{"formula": "amorphous SiO2 with 4.1 OH/nm²", "case": "reaction O-H* + MoO2Cl2 → O-MoO2Cl* + HCl at a full inhibitor layer of (dimethylamino)dimethyl(octyl)silane (bound by SiMe2(nOct)(NMe2) + H* → SiC10H23* + C2H7N; 2.8 per nm²), less one molecule per cell,, 1.45 nm² supercell, gas pressure 10 Pa", "xc": "transition-state theory on HSE06-D3(BJ)//r2SCAN+rVV10", "remark": "not checked against measurements; one patch of a glass that a learned potential made; the reference layer relaxed to a lower form; the slab has a lower form; with estimated vibrations", "Arrhenius activation energy of the reaction from the adsorbed state (400 °C) [eV]": 0.99, "log10 of the rate constant of the reaction from the adsorbed state in s⁻¹ (400 °C)": 5.8, "log10 of the reverse rate constant in s⁻¹ (400 °C)": 12.0, "log10 of the reaction probability per collision (400 °C)": -6.8}
{"formula": "clean TiN(100) surface", "case": "reaction [C6H6N]* + Co(CO)3(NO) → [C6H6N]Co(CO)2(NO)* + CO at a full inhibitor layer of aniline (bound by aniline → C6H6N* + ½ H2; 4.5 per nm²), 1.78 nm² supercell, gas pressure 10 Pa", "xc": "transition-state theory on rev-vdW-DF2//r2SCAN+rVV10", "remark": "not checked against measurements; a higher saddle may lie on the way; no saddle was found; the products lie above the transition state; with estimated vibrations", "log10 of the net rate per site in s⁻¹, ignoring competing reactions (150 °C)": -29.9, "log10 of the net rate per site in s⁻¹, ignoring competing reactions (250 °C)": -24.6, "log10 of the net rate per site in s⁻¹, ignoring competing reactions (350 °C)": -20.9}
{"formula": "pristine Ru(0001)", "case": "reaction Ru(tmm)(CO)3 → Ru(tmm)(CO)2* + CO* (Ru(tmm)(CO)3 = tricarbonyl(trimethylenemethane)ruthenium) at a full inhibitor layer of (dimethylamino)dimethyl(octyl)silane (bound by SiMe2(nOct)(NMe2) → SiC12H28N* + ½ H2; 1.9 per nm²), 1.57 nm² supercell, gas pressure 10 Pa", "xc": "transition-state theory on r2SCAN+rVV10", "remark": "not checked against measurements; from a constrained structure, not a true saddle; the rate leaves out the wait in a deeper state, so may be far too fast; the top may be a constrained point on the way into the layer; with estimated vibrations", "log10 of the net rate per site in s⁻¹, ignoring competing reactions (150 °C)": 2.1, "log10 of the net rate per site in s⁻¹, ignoring competing reactions (250 °C)": 1.4, "log10 of the net rate per site in s⁻¹, ignoring competing reactions (350 °C)": 1.0}
{"formula": "bare amorphous HfO2", "case": "reaction Ru(dmbd)(CO)3 → Ru(dmbd)(CO)2* + CO (Ru(dmbd)(CO)3 = tricarbonyl(2,3-dimethylbutadiene)ruthenium), 1.19 nm² cell, gas at 10 Pa", "xc": "transition-state theory on ωB97M-V//r2SCAN+rVV10", "remark": "r2SCAN+rVV10 missed its lab check on sticking probabilities; a lower path may exist; one patch of a glass that a learned potential made", "log10 of the net rate per site in s⁻¹, ignoring competing reactions (150 °C)": -5.6, "log10 of the net rate per site in s⁻¹, ignoring competing reactions (250 °C)": -4.7, "log10 of the net rate per site in s⁻¹, ignoring competing reactions (350 °C)": -4.4, "log10 of the net rate per site in s⁻¹, ignoring competing reactions (450 °C)": -4.1}
{"formula": "W(110), with half a layer of O in threefold hollows (2×1)", "case": "reaction MoOCl4 → MoOCl3* + Cl*, 1.13 nm² cell", "xc": "RPBE//r2SCAN+rVV10", "remark": "not checked against measurements; a structure isn't fully relaxed", "reaction energy (from the separated reactants to the adsorbed products) [eV]": -1.08}